First-principles data

Formula	Method	Remark	Barrier height ΦBn [eV]	Barrier height ΦBp [eV]
Cmcm YGe(001) on I-42d SiO2(100)	r2SCAN+rVV10 with HSE06 band edges	this method failed a lab check: a barrier's change between two metals on one substrate	2.44	5.39
P4/nmm ThOS(001) contacted by Fm-3m Ca(100)	r2SCAN+rVV10 with HSE06 band edges	this method failed a lab check: a barrier's change between two metals on one substrate	-0.497	2.34
Fm-3m MgSe(100) contacted by R-3m Sb(0001)	r2SCAN+rVV10 with HSE06 band edges	this method failed a lab check: a barrier's change between two metals on one substrate	1.42	1.12
P6_3/mmc Sc2O2S(0001) contacted by P6_3/mmc Be(0001)	r2SCAN+rVV10 with HSE06 band edges	this method failed a lab check: a barrier's change between two metals on one substrate	0.945	2.30
Pmc2_1 AlInN2(100) [wurtzite (11-20)] contacted by C2/m TaSb2(001), fit 2	r2SCAN+rVV10 with HSE06 band edges	this method failed a lab check: a barrier's change between two metals on one substrate	0.301	2.21
Mo2C on InP(110)	r2SCAN with HSE06 band edges	this method failed a lab check: a barrier's change between two contacts on one III–V crystal; this method failed a lab check: a barrier's change between two nitrides or other such compounds on Si or Ge	0.331	1.00
Sn(100)–WSe2 monolayer interface	r2SCAN+rVV10 with HSE06 band edges	this method failed a lab check: a barrier's change between two contacts, against spectra	0.868	0.881
Cu on InAlP2(110)	r2SCAN with HSE06 band edges	this method failed a lab check: a barrier's change between two contacts on one III–V crystal; this method failed a lab check: a barrier's change between two nitrides or other such compounds on Si or Ge	1.11	1.12
P2_1/m HfS3(001) contacted by Im-3m Cr(110)	r2SCAN+rVV10 with HSE06 band edges	this method failed a lab check: a barrier's change between two metals on one substrate	0.139	1.80
F-43m InSb(100) contacted by I4_1/amd MoB(001), fit 2	r2SCAN+rVV10 with HSE06 band edges	this method failed a lab check: a barrier's change between two metals on one substrate	0.0221	0.0666
I4_1/a CaMoO4(101) contacted by P6/mmm TiB2(0001)	r2SCAN+rVV10 with HSE06 band edges	this method failed a lab check: a barrier's change between two metals on one substrate	0.332	4.49
Pbca HfO2(010) contacted by P-3m1 Ta2C(10-10)	r2SCAN+rVV10 with HSE06 band edges	this method failed a lab check: a barrier's change between two metals on one substrate	1.60	4.40
F-43m InSb(110) contacted by Fm-3m Pt(110)	r2SCAN+rVV10 with HSE06 band edges	this method failed a lab check: a barrier's change between two metals on one substrate	-0.152	0.240
C2/c LiTa3O8(110) contacted by Im-3m Mo(110)	r2SCAN+rVV10 with HSE06 band edges	this method failed a lab check: a barrier's change between two metals on one substrate	0.668	4.24
P6_3mc GaN(10-10) contacted by Fm-3m NbN(100)	r2SCAN+rVV10 with HSE06 band edges	this method failed a lab check: a barrier's change between two metals on one substrate	1.30	1.90
I4/mmm Na4OI2(001) contacted by Fm-3m VN(100)	r2SCAN+rVV10 with HSE06 band edges	this method failed a lab check: a barrier's change between two metals on one substrate	1.68	2.05